{"formula": "Rb₂CdGeTe₄", "sg": "I4̄2m", "case": "temperature: 300", "xc": "r2SCAN+rVV10", "r2SCAN BTE lattice thermal conductivity along c at 300 K [W m-1 K-1]": 1.37}